OV⁰ in 3C-SiC with cap Ge and side C+Sn at (−2, −2, +2)% strain by VASP (PBE) => zero-field splitting D 1699 MHz, rhombic fine-structure parameter E 573 MHz, isotropic hyperfine coupling of ¹³C at C1 44.2 MHz, dipolar hf parameter b (¹³C, C1) 29.4 MHz
ZrVGe (space group I4/mmm) by r2SCAN => mass per unit volume 6.94 g/cm3, decomposition energy (negative if stable) -87 meV/atom, cohesive energy E_c 5.50 eV/atom, total DOS at the Fermi energy 0.34 per eV per atom
TiCuGa2 (space group No. 123) by PBE => heat of formation -0.37 eV/atom
47% GaAs-alloyed InAs:Mg (N_Mg = 10^18.1 cm⁻³, T_growth = 600 °C, anion share = 0.55) by our DFT code (r2SCAN) => log₁₀ of the hole density in cm⁻³ 18.07, E_A − E_V 0.0176 eV, dopant supersaturation -0.285 eV